## Ca$_3$Mn$_2$N$_4$ in C2/m, No. 12, spin-unpolarized
WC results
near-Fermi-level density of states (DOS, window half-width ≈ 0.4 eV): 0.520 states/eV per atom

## RuAu7 in I4/mmm
HSE results
near-Fermi-level density of states (DOS, window half-width ≈ 0.4 eV): 0.386 states/eV per atom
maximum spin magnetic moment on a single atom: 2.055 μ_B

## Sn$_3$Si$_5$C$_6$Ge$_2$ in P3m1, No. 156
vdW-DF-cx results
near-Fermi-level density of states (DOS, window half-width ≈ 0.4 eV): 0.133 states/eV per atom

## Pt2NiAgCo8 in P2/m, +2% uniaxial strain along [010], other dimensions held
GGA-PBEsol results
near-Fermi-level density of states (DOS, window half-width ≈ 0.4 eV): 1.107 states/eV per atom
spin polarization around the Fermi energy: -66.04 %
maximum spin magnetic moment on a single atom: 1.790 μ_B
strain energy per atom: 4.290 meV atom⁻¹
uniaxial stress σ (positive in tension): 5.547 GPa

## Pd$_5$Al$_3$ in Cmmm, No. 65
r²SCAN results
near-Fermi-level density of states (DOS, window half-width ≈ 0.4 eV): 0.311 states/eV per atom

## PdIr$_6$Sn$_4$ in P3m1, No. 156, keeping the PdNi$_6$Sn$_4$ lattice
GGA-PBEsol results
near-Fermi-level density of states (DOS, window half-width ≈ 0.4 eV): 0.552 states/eV per atom

## Au4SnGeSb2 in Imma, Imma order with 62% unlike pairs
vdW-DF-C09 results
near-Fermi-level density of states (DOS, window half-width ≈ 0.4 eV): 0.429 states/eV per atom

## Mg$_2$Ni$_{10}$As$_3$P in C2, No. 5, -1.5% (010) biaxial strain
SCAN+rVV10 results
near-Fermi-level density of states (DOS, window half-width ≈ 0.4 eV): 0.582 states/eV per atom

## Y$_2$BiTe in Fd$\bar{3}$m, No. 227
r²SCAN results
near-Fermi-level density of states (DOS, window half-width ≈ 0.4 eV): 0.413 states/eV per atom
energy per atom referenced to the R$\bar{3}$m atomic arrangement: -0.021 meV atom⁻¹

## six-layer hexagonal BaRuO$_3$
r²SCAN results
near-Fermi-level density of states (DOS, window half-width ≈ 0.4 eV): 0.646 states/eV per atom

## TaHf$_7$N$_4$ in P3m1, No. 156, +1.6% (0001) biaxial strain
r2SCAN+rVV10+SOC results
near-Fermi-level density of states (DOS, window half-width ≈ 0.4 eV): 0.518 states/eV per atom

## VSnPtSe$_6$ in Cm, No. 8, spin-unpolarized
rVV10 results
near-Fermi-level density of states (DOS, window half-width ≈ 0.4 eV): 0.595 states/eV per atom
ΔE with respect to the FM-initialized state: 133.9 meV per V atom

## ZnFeO$_2$ in Pmmm, No. 47
GGA-PBEsol results
near-Fermi-level density of states (DOS, window half-width ≈ 0.4 eV): 0.685 states/eV per atom
arithmetic mean of the Voigt and Reuss shear moduli: 55.23 GPa
Young's modulus E in the Hill approximation: 150.6 GPa
maximum zone-centre vibrational frequency of the computational cell: 475.0 1/cm
maximum spin magnetic moment on a single atom: 3.375 μ_B
Poisson's ratio (Voigt–Reuss–Hill average): 0.364

## Si$_2$CGe in Cm, No. 8, under biaxial strain of +1.5% in the (001) plane, other dimensions fixed
GGA-PBEsol results
near-Fermi-level density of states (DOS, window half-width ≈ 0.4 eV): 0.140 states/eV per atom
strain energy per atom: 5.373 meV atom⁻¹
⟨σ$_∥$⟩ (tension positive): 3.825 GPa

## CoAu$_6$Al in P4/mmm, No. 123
GGA-PBEsol results
remark: not the ground state; doubtful
near-Fermi-level density of states (DOS, window half-width ≈ 0.4 eV): 0.730 states/eV per atom

## USbBi in P4/nmm, +2.4% biaxial strain in the (001) plane
LDA+SOC results
near-Fermi-level density of states (DOS, window half-width ≈ 0.4 eV): 1.804 states/eV per atom
maximum spin magnetic moment on a single atom: 1.499 μ_B
largest absolute orbital contribution to an atom's magnetic moment: 2.884 μ_B